First-principles data

## trigonal ZrTa5C6 (P-3m1)
PBE results
volume: 11.5 Å³ per atom

## cubic SiSn (F-43m)
HSE06 results
calculated smallest direct gap: 1.324 eV